First-principles data

HISS run on a Ga vacancy with added 3 H near the interface of amorphous Al2O3 on amorphous InGa3Zn2O8, 2.2 Å into the amorphous InGa3Zn2O8 from interface 1 (remark: one site in one model; includes a wider rearrangement of the stack; the same calculation in HSE06 missed its lab check) finished: transition level above valence band of amorphous InGa3Zn2O8 (+3/+2) = 1.42 eV, transition level above valence band of amorphous InGa3Zn2O8 (+2/0) = 1.80 eV